- ZnPSeS2 [P-1]: r²SCAN+D3(BJ) E_form -0.5 eV/atom
- LaRhAsF [P4/nmm]: DFT (r2SCAN) E_form -2.2 eV/atom
- Sr2Sn3O8 [C2/m, No. 12]: DFT (r2SCAN) E_form -2.3 eV/atom
- Li2CaSiS4 [I-42m, No. 121]: PET-MAD-S 1.6 (machine-learned potential) E_form -1.5 eV/atom
- Al2In2BiAsSb2 [Fmm2, No. 42]: hybrid DFT (HSE06) E_form -0.2 eV/atom
- SrAl2 [I41/amd, No. 141]: r²SCAN+SOC E_form -0.3 eV/atom
- CdZn2Se2Te [P3m1, No. 156]: DFT (r2SCAN) E_form -0.7 eV/atom
- MoAlGe [P3212, No. 153]: optB88-vdW E_form -0.2 eV/atom
- ordered Al0.5In0.5Te [I222, No. 23]: optB86b-vdW (remark: doubtful: it includes the strain energy of another functional's geometry) E_form -0.2 eV/atom
- BaPdInGa [R3m]: r²SCAN+SOC E_form -0.6 eV/atom
- ordered Ba0.5Sr0.5AuP [Imm2, No. 44]: DFT (r2SCAN) E_form -1.0 eV/atom
- CdPtSn [F-43m, No. 216]: DFT (r2SCAN) E_form -0.4 eV/atom